Compound & Symmetry & Method & ΔH$_f$ [eV atom⁻¹] & experimental value \\
\hline
lithium protactinium silver silicide (Li$_4$PaAgSi$_3$) & Pmm2 & r2SCAN & -0.29 & - \\
Pt-Tl-Pb compound PtTlPb & F$\bar{4}$3m & r2SCAN & -0.20 & - \\
niobium nitride & R$\bar{3}$m & r2SCAN & -1.20 & NbN (phase not stated): formation enthalpy -236.4 kJ/mol (298.15 K) \\
radium iridium hydride (Ra$_2$IrH$_4$) & I4/mmm & PBEsol & -0.50 & - \\
zirconium titanium telluride (Zr$_2$TiTe) & I$\bar{4}$ & r2SCAN & -0.48 & - \\
O$_{10}$S$_3$Sr & P1 & r2SCAN+rVV10 & -1.74 & - \\
sodium vanadium molybdenum oxide (NaVMoO$_6$) & Pc & r2SCAN & -2.26 & - \\
tin tantalum oxide (Sn$_2$Ta$_2$O$_7$) & I4$_1$md & r2SCAN & -2.40 & - \\
magnesium indium silicide (Mg$_5$InSi) & P4/mmm & r2SCAN & -0.08 & - \\
barium zinc chloride (Ba$_2$ZnCl$_6$) & I4/mmm & r2SCAN+rVV10 & -2.44 & - \\
potassium sodium aluminum germanide (KNaAl$_4$Ge$_2$) & P4/nmm & r2SCAN & -0.16 & - \\
barium mercury oxide (BaHg$_2$O$_2$) & C2/m & r2SCAN & -1.38 & - \\
Mg-Zr compound MgZr & Pm$\bar{3}$m & r2SCAN & 0.08 & - \\
barium terbium magnesium oxide (BaTb$_2$MgO$_5$) & I4/mcm & r2SCAN & -3.38 & - \\
platinum scandium chloride (PtSc$_6$Cl$_{10}$) & P$\bar{1}$ & r2SCAN+rVV10 & -2.07 & - \\
Li-La-Cu compound Li$_4$La$_3$Cu & P4/mmm & r2SCAN & 0.08 & - \\